Ge in Fd-3m, ordered alloy with Si on 1 of 2 Ge sites, neutral GeSi cell of symmetry F-43m, in tension along [111], other stresses relaxed by PBEsol (remark: not checked against measurements; earlier instabilities weren't tested) => ideal tensile strength (first peak of the true stress) 16.9 GPa, engineering tensile strain at the peak stress 17.5 %, change in the ideal tensile strength from the pure host's 24.6 %
AlN in P63mc, ordered alloy with Ca substituting for 1 of 8 Al atoms, wurtzite structure, neutral Al7CaN8 cell of symmetry Cm, in tension along [0001], other stresses relaxed by RPBE (remark: not checked against measurements; the cell distorts with no load, and only one orientation of that was followed; earlier instabilities weren't tested; the crystal gives way abruptly) => ideal tensile strength (first peak of the true stress) 24.5 GPa, engineering tensile strain at the peak stress 11.9 %
CeO2 in Fm-3m, CaF2-type, under uniaxial tensile stress along [111] by r²SCAN (remark: this method missed its lab check) => ideal tensile strength (first peak of the true stress) 11.5 GPa, ratio of the ideal strength to the Young's modulus 0.076
Al2O3 in R-3c, α-Al2O3 structure type, tensile axis ∥ [10-11], other σij = 0 by RPBE (remark: the same calculation in r2SCAN missed its lab check) => ideal tensile strength (first peak of the true stress) 23.9 GPa
Σ7 (321)[-111] symmetric tilt grain boundary in bcc W, mode I loading normal to the GB, 0 K, lateral lattice clamped, bicrystal with 60 sites, narrowest span 5.5 Å, interboundary distance 13 Å, 450 eV cutoff by PBEsol (remark: not checked against measurements; usually a few % past an instability) => ideal tensile strength (the highest normal stress) 33.1 GPa
Ru in P63/mmc, under uniaxial tension along [10-10], all other stress components relaxed by PBEsol (remark: the same calculation in r2SCAN missed its lab check) => ideal tensile strength (first peak of the true stress) 42.7 GPa
GaN in P63mc, ordered alloy with In substituting for 1 of 2 Ga atoms, wurtzite, charge-neutral GaInN2 supercell, space group P3m1, In occupying entire (0001) planes, uniaxial tension along [0001], other stress components relaxed by PBEsol (remark: not checked against measurements; earlier instabilities weren't tested) => ideal tensile strength (first peak of the true stress) 29.2 GPa, engineering tensile strain at the peak stress 15 %, change in the ideal tensile strength from the pure host's -13.1 %
ZnO in P63mc, wurtzite phase, under uniaxial tensile stress in the [0001] direction by r²SCAN (remark: this method missed its lab check) => ideal tensile strength (first peak of the true stress) 28.0 GPa, ratio of the ideal strength to the Young's modulus 0.192
GaAs in F-43m, ordered alloy with Si substituting for 1 of 8 Ga atoms, electrically neutral F-43m cell of Ga7SiAs8, tensile test along [111], fully relaxed apart from the imposed strain by HSE06 on r2SCAN geometries (remark: not checked against measurements; earlier instabilities weren't tested) => ideal tensile strength (estimated at r2SCAN's peak strain) 12.0 GPa
Si3N4 in P63/m, β-Si3N4-type structure, in tension along [10-10], other stresses relaxed by r²SCAN (remark: this method missed its lab check) => ideal tensile strength (first peak of the true stress) 62.8 GPa, ratio of the ideal strength to the Young's modulus 0.182
RuSi in Pm-3m, under uniaxial tension along [100], all other stress components relaxed by PBEsol (remark: the same calculation in r2SCAN missed its lab check; in r2SCAN an instability sets in before the peak) => ideal tensile strength (first peak of the true stress) 27.7 GPa
Mo in Im-3m, pulled along [111] under a steady isostatic pressure of 4 GPa, otherwise free to deform, stress and strain zeroed after pressurization by PBEsol (remark: not checked against measurements) => ideal tensile strength (first peak of the true stress) 33.7 GPa, engineering tensile strain at the peak stress 22.5 %
Si in Fd-3m, ordered alloy with Sn substituting for 1 of 8 Si atoms, electrically neutral P-43m cell of Si7Sn, tensile test along [111], fully relaxed apart from the imposed strain by HSE06 on r2SCAN geometries (remark: not checked against measurements; a rough estimate, from a coarse k-mesh; earlier instabilities weren't tested) => ideal tensile strength (estimated at r2SCAN's peak strain) 19.6 GPa
Cd_Al substitutional defect at the Σ5(210)[001] STGB in fcc Al, coverage of 1 Cd per 0.18 nm² of grain boundary, strained in tension perpendicular to the boundary at 0 K without Poisson contraction, 32-site bicrystal supercell with a smallest lateral dimension of 4.0 Å and boundaries separated by 15 Å by r²SCAN (remark: not checked against measurements; usually a few % past an instability) => ideal tensile strength (the highest normal stress) 8.0 GPa
perfect crystal of fcc Cu, pulled normal to (113) at 0 K with the lateral lattice held and no shear, in its smallest cell, which allows no slip by RPBE (remark: not checked against measurements) => ideal tensile strength (the highest normal stress) 17.5 GPa
Ga2O3 in C2/m, β-Ga2O3 structure, b < c < a, β = 104°, uniaxial tensile stress along [100] by HSE06 on r2SCAN geometries (remark: the same calculation in r2SCAN missed its lab check) => ideal tensile strength (estimated at r2SCAN's peak strain) 10.9 GPa
CoSi2 in Fm-3m, CaF2-type, under uniaxial tensile stress along [221] by r²SCAN (remark: this method missed its lab check; the functionals may not fail in the same way) => ideal tensile strength (first peak of the true stress) 14.9 GPa, ratio of the ideal strength to the Young's modulus 0.062
WSi2 in I4/mmm, C11b-type, [100] tensile test with a constant 2 GPa hydrostatic tensile preload, lateral and shear stresses relaxed, stress and strain zeroed at the preload by RPBE (remark: not checked against measurements; in r2SCAN an instability sets in before the peak) => ideal tensile strength (first peak of the true stress) 32.5 GPa, engineering tensile strain at the peak stress 15 %
RuAl in Pm-3m, under a constant hydrostatic pressure of 8 GPa, in tension along [100], other stresses relaxed, stress and strain counted from the hydrostatic state by r²SCAN (remark: not checked against measurements) => ideal tensile strength (first peak of the true stress) 29.4 GPa, engineering tensile strain at the peak stress 16.3 %
AuAl2 in Fm-3m, CaF2-type, under uniaxial tensile stress along [111] by RPBE (remark: the same calculation in r2SCAN missed its lab check) => ideal tensile strength (first peak of the true stress) 13.1 GPa
LiNbO3 in R3c, structure type LiNbO3, tensile axis ∥ [10-1-1], other σij = 0 by HSE06 on r2SCAN geometries (remark: the same calculation in r2SCAN missed its lab check) => ideal tensile strength (estimated at r2SCAN's peak strain) 6.61 GPa
SrTiO3 in Pm-3m, cubic perovskite structure, in tension along [100], other stresses relaxed by PBEsol (remark: the same calculation in r2SCAN missed its lab check; in r2SCAN the structure is unstable, or nearly so, even before it's strained; earlier instabilities weren't tested) => ideal tensile strength (first peak of the true stress) 24.2 GPa
Rh in Fm-3m, under uniaxial tension along [210], all other stress components relaxed by PBEsol (remark: the same calculation in r2SCAN missed its lab check) => ideal tensile strength (first peak of the true stress) 24.1 GPa
Σ3 (111)[1-10] symmetric tilt grain boundary in fcc Ir, mode I loading normal to the GB, 0 K, lateral lattice clamped, bicrystal with 12 sites, narrowest span 2.7 Å, interboundary distance 13 Å, 450 eV cutoff by PBEsol (remark: not checked against measurements; usually a few % past an instability) => ideal tensile strength (the highest normal stress) 50.3 GPa
NiAl in Pm-3m, in tension along [100], other stresses relaxed by PBEsol (remark: the same calculation in r2SCAN missed its lab check; in r2SCAN an instability sets in before the peak) => ideal tensile strength (first peak of the true stress) 42.5 GPa
NiSi in Pnma, MnP-type structure, axes b < a < c, in tension along [011], other stresses relaxed by PBEsol (remark: the same calculation in r2SCAN missed its lab check; the functionals may not fail in the same way; not well converged with the k-mesh, so an early peak may not be real) => ideal tensile strength (first peak of the true stress) 9.91 GPa
Pt in Fm-3m, under uniaxial tension along [110], all other stress components relaxed by PBEsol (remark: the same calculation in r2SCAN missed its lab check; sensitive to the electronic smearing) => ideal tensile strength (first peak of the true stress) 2.89 GPa
InP in F-43m, under uniaxial tension along [111], all other stress components relaxed by r²SCAN (remark: this method missed its lab check) => ideal tensile strength (first peak of the true stress) 12.6 GPa, ratio of the ideal strength to the Young's modulus 0.112
Ga_Ag substitutional defect at the Σ5(310)[001] STGB in fcc Ag, coverage of 1 Ga per 0.27 nm² of grain boundary, strained in tension perpendicular to the boundary at 0 K without Poisson contraction, 40-site bicrystal supercell with a smallest lateral dimension of 4.1 Å and boundaries separated by 13 Å by PBEsol (remark: not checked against measurements; usually a few % past an instability) => ideal tensile strength (the highest normal stress) 11.4 GPa
C in P63/mmc, layered graphitic form, fully relaxed tensile deformation in the [2-1-10] direction by rev-vdW-DF2 (remark: the same calculation in r2SCAN+rVV10 missed its lab check) => ideal tensile strength (first peak of the true stress) 116.2 GPa
HfO2 in P21/c, baddeleyite-type, a < b < c setting, β = 100°, fully relaxed uniaxial tension in the [010] direction by HSE06 on r2SCAN geometries (remark: the same calculation in r2SCAN missed its lab check) => ideal tensile strength (estimated at r2SCAN's peak strain) 26.6 GPa
CaF2 in Fm-3m, fluorite-type structure, in tension along [100], other stresses relaxed by r²SCAN (remark: this method missed its lab check; in r2SCAN an instability sets in before the peak) => ideal tensile strength (first peak of the true stress) 41.4 GPa, ratio of the ideal strength to the Young's modulus 0.274